Within r2SCAN meta-GGA, Li substituting for Ni (site 3 of 3) in FeNi6 (I4/mmm) (16.7% Li) is found to have a density of electronic states g(E) within roughly 0.4 eV on either side of the Fermi level of 0.881 states/eV per atom, a spin polarisation near the Fermi level of -67.33 %, a total spin moment ms of the cell of 5.907 μB and a largest local magnetic moment (spin contribution) of 2.875 μB. Within BEEF-vdW, orthorhombic Rh1 Ti3 (Cmcm, orthorhombic) is found to have a density of electronic states g(E) within roughly 0.4 eV on either side of the Fermi level of 1.065 states/eV per atom. The Co_Ta[0] defect in orthorhombic B4 Co2 Ta1 (Immm, orthorhombic) (35-atom supercell) was studied in DFT (PBEsol), where its density of electronic states g(E) within roughly 0.4 eV on either side of the Fermi level equals 0.410 states/eV per atom, its spin polarisation near the Fermi level equals -7.57 %, its total spin moment ms of the cell equals 1.812 μB and its largest local magnetic moment (spin contribution) equals 1.077 μB. Within rev-vdW-DF2, a neutral S vacancy (next to 1 Mo and 2 W) in W2TiMoS8 (Pmm2) (24-atom cell) is found to have a density of electronic states g(E) within roughly 0.4 eV on either side of the Fermi level of 0.357 states/eV per atom.